DFT results

DFT-HSE06 run on triclinic C₂₅H₃₂F₆NO₂PRu (space group P1, no. 1) finished: calculated energy gap = 4.2 eV
DFT-HSE06 run on La2CuRhO6 (space group P21/m) finished: calculated energy gap = 0.6 eV
DFT-r2SCAN run on orthorhombic InAu₄ (space group Imma, no. 74) finished: calculated energy gap = 0.0 eV
DFT-r2SCAN run on tetragonal Cu₂LaCaO₅ (space group P4/mmm, no. 123) finished: calculated energy gap = 0.0 eV